Calculations on Ge4SSe2Te in Pm with PBE yield a theoretical band gap of 0.53 eV. Calculations on WMoO6 in #103 (-1% isotropic strain within the (110) plane) with revPBE yield a theoretical band gap of 0.77 eV.